Simulation summary

When a neutral Sc vacancy (15-fold site) in Sc10As3Se3 (space group P31m) (48-atom cell) is calculated with HSE03, the DOS near E_F (about ±0.4 eV) is 0.600 states/eV per atom.
When a neutral Ar interstitial in Ba2Sr2Pd (space group P4/mmm) (30-atom cell) is calculated with GGA-PBEsol, the DOS near E_F (about ±0.4 eV) is 0.859 states/eV per atom.
We ran GGA-PBEsol on Au2InGa2 (space group P63/mmc) and found that its DOS near E_F (about ±0.4 eV) is 0.320 states/eV per atom.
When a Cl-on-O substitution (Cl_O) (site 1 of 4) in BaNb₇O₉ (space group P4/mmm) (substituted fraction x = 1/18) is calculated with r²SCAN+rVV10, the DOS near E_F (about ±0.4 eV) is 0.244 states/eV per atom.
When Nb₄Si₃Ta (space group C2/c) is calculated with HSE06, the DOS near E_F (about ±0.4 eV) is 0.404 states/eV per atom.
When Ni₈Ta₅ (space group R3̄m) is calculated with GGA-PBEsol, the DOS near E_F (about ±0.4 eV) is 0.771 states/eV per atom, the Hill-averaged shear modulus G_H is 66.38 GPa, the E_Hill is 181.9 GPa, the elastic stiffness c11 is 378.0 GPa, the elastic stiffness c12 is 171.1 GPa and the elastic stiffness c13 is 155.4 GPa.
When a neutral vacancy on the Sr sublattice (V_Sr) (site 2 of 2) in Al₂NbO₉Sr₃ (space group P3̄m1) (45 atoms/cell) is calculated with HISS, the DOS near E_F (about ±0.4 eV) is 0.339 states/eV per atom.
We ran r²SCAN on Ca₃In₁₂Mg (space group P4/mmm) (remark: doubtful) and found that its DOS near E_F (about ±0.4 eV) is 0.448 states/eV per atom.
We ran HSE06 on Hf₅N₆Ti (space group R32) and found that its DOS near E_F (about ±0.4 eV) is 0.220 states/eV per atom.
When a neutral vacancy on the W sublattice (V_W) (next to 2 Ti and 6 W) in TiW₇ (space group Im3̄m) (32 atoms/cell) is calculated with HSE06, the DOS near E_F (about ±0.4 eV) is 0.461 states/eV per atom.
When a P-on-S substitution (P_S) in S₂Se₅Y₅ (space group C2/m) (substituted fraction x = 1/6) is calculated with HSE06, the DOS near E_F (about ±0.4 eV) is 0.116 states/eV per atom.
We ran SCAN+rVV10 on a Pt-on-Au substitution (Pt_Au) in Au₂MnPd₉ (space group P4/mmm) (substituted fraction x = 1/8) and found that its DOS near E_F (about ±0.4 eV) is 0.975 states/eV per atom, its degree of spin polarisation around E_F is -17.82 %, its total magnetization of the cell is 27.39 μ_B and its highest spin magnetic moment among all atomic sites is 4.150 μ_B.